Simulation summary

| formula | case | method | remark | result |
|---|---|---|---|---|
| H/Si(100) at a coverage of 6.8 nm⁻² (substrate initially bare with p(2×2) buckled dimers) | recoil ejection of SiH from the surface, SiH group with 3 Si–Si bonds to the solid and its Si at 1.40 Å below the outermost atom, launched as a whole along the outward normal, 1.18 nm² surface cell, T = 0 K | HSE06 on r2SCAN geometries | the same calculation in r2SCAN missed its lab check on differences between elements' cohesive energies | ΔE for removal of neutral SiH to infinity (all atoms frozen) 7.18 eV |
| rearranged form of bare monoclinic HfO2(001), then modified (O replaced by 2 Cl: 5.7 per nm²) | recoil ejection of HfCl from the surface, kick along the outward normal to the group HfCl as a whole, which has 2 Hf-O and 3 Hf-Cl bonds to the surface and whose Hf lies 2.26 Å below the highest atom, 1.06 nm² cell at 0 K | PBEsol on r2SCAN geometries | not checked against measurements | ΔE for removal of neutral HfCl to infinity (all atoms frozen) 17.39 eV |